With r2SCAN+rVV10, we obtain for Sc2Te3 (scandium sesquitelluride) [#15] a C44 of 38.8 GPa, a C55 of 34.4 GPa, a C66 of 26.9 GPa, a C15 of -6.4 GPa, a C25 of 9.8 GPa and a C35 of -0.2 GPa.